Computed values

formula	space group	system	theory	remark	result
stannite SnCdCu2Te4	-	Fe(Cu), 12.5% Fe	HSE06	doubtful	calculated maximum bandgap in the neighbourhood of the Fermi energy 0.501 eV
6H-Ta2Ba4O9	P63/m	Mn(Ta), 1 in 4	GW (G₀W₀@r²SCAN)	doubtful	calculated maximum bandgap in the neighbourhood of the Fermi energy 1.753 eV
LuH2O2Cl	Pnma	-	r2SCAN	-	calculated maximum bandgap in the neighbourhood of the Fermi energy 5.406 eV; calculated energy gap between occupied and unoccupied states 5.406 eV
plumboselite (Pb3SeO5)	Cmc21	Te(Se), 1 in 4	DD-r²SCANH	-	calculated maximum bandgap in the neighbourhood of the Fermi energy 4.102 eV; calculated energy gap between occupied and unoccupied states 4.102 eV